{"compound": "Lu2ZrO5", "space_group": "C2/c", "method": "r2SCAN meta-GGA", "magnetic moment [μB per atom]": 0.00}
{"compound": "Ba6SrBr14", "space_group": "R-3", "method": "r2SCAN meta-GGA", "magnetic moment [μB per atom]": 0.00}
{"compound": "La3ZrN4", "space_group": "I41/acd", "method": "r2SCAN meta-GGA", "magnetic moment [μB per atom]": 0.00}
{"compound": "TiCu3Si3", "space_group": "P4/nmm", "method": "r2SCAN meta-GGA", "magnetic moment [μB per atom]": 0.00}